r²SCAN run on CoO2Pd [P63/mmc, #194] finished: crystal density = 8.00 g/cc, E_hull (compound itself excluded from the hull) = -74 meV/atom, crystal binding energy relative to isolated atoms = 4.69 eV per atom, electronic density of states at the Fermi level N(EF) = 0.13 per eV per atom
r²SCAN run on Li3AlGeO5 [C2/c] finished: electronic dielectric constant = 3.36, lowest optical phonon frequency at Γ = 105 cm^-1, max. Gamma-point phonon frequency (incl. LO/TO splitting) = 811 cm^-1, frequency of the softest polar mode = 119 cm^-1, birefringence in the static limit = 0.92
GGA-PBEsol run on HgRh2Sn [Fm-3m, #225] finished: magnetic moment per atom = 0.00 μ_B/atom
r²SCAN run on MgSiSr [Pnma, #62] finished: highest hole effective mass in any crystal direction = 0.55 m0, separation ΔE between the top valence band and the next lower band at the hole band edge = 0.19 eV, minimum interband spacing to the next-higher band over near-edge electron states = 0.32 eV, smallest energy separation to the next band among states near the valence band maximum = 0.00 eV, averaged effective mass of the heavier carrier type (electron or hole) = 0.41 m0
Boltzmann equation in PET-OMAD, on a structure that the potential relaxed and DFT didn't run on arsenopyrite-type RuSSb, temperature: 300 finished: mean LTC at 300 K (phonon Boltzmann equation, machine-learned force field) = 21.33 W/mK, BTE-calculated κ_latt in the direction of easiest heat flow at 300 K (ML interatomic potential) = 22.10 W/mK, Boltzmann-transport lattice thermal conductivity κl along the poorest-conducting direction at 300 K from a machine-learned force field = 20.45 W/mK, ratio of κL along the most conductive direction to that along the least conductive at 300 K (Boltzmann transport, ML interatomic potential) = 1.08, MLIP-BTE average κ_lat at 300 K with no isotope scattering = 21.95 W/mK, MLIP-BTE average phonon linewidth normalized by frequency at 300 K = 0.4 %
r2SCAN+rVV10 run on (NO2)AgF6 [R-3] finished: V/N = 12.7 Å^3/atom
r2SCAN+rVV10 run on Ge7Si5 [P31m] finished: highest hole effective mass in any crystal direction = 0.52 m0, separation ΔE between the top valence band and the next lower band at the hole band edge = 0.00 eV, minimum interband spacing to the next-higher band over near-edge electron states = 0.29 eV, smallest energy separation to the next band among states near the valence band maximum = 0.00 eV, complexity factor Nv*K* for electrons = 2.0
r²SCAN run on Hg3Ru [Pm-3m, #221] (remark: the magnetic order is undecided) finished: magnetic moment per atom = 0.00 μ_B/atom